{"compound": "amorphous SiO2 with 4.1 OH groups/nm²", "system": "C atom (in a molecule with no bond to the surface; bonded to 2 H and 2 C; 0.9 Å below the adsorbate-free surface's top heavy atom) of intact adsorbed HexSH, θ = 0.69 nm⁻²", "method": "r2SCAN on r2SCAN+rVV10 geometries", "remark": "one small patch, and a learned potential made the glass; the surface is metastable, as it has a lower form", "Bader charge of C (ground state) [e]": 0.01, "Bader charge of C (with the core hole, counting its charge) [e]": -1.07, "adsorbate's gain of Bader electrons with the core hole (which overstates the charge transfer)": 0.08}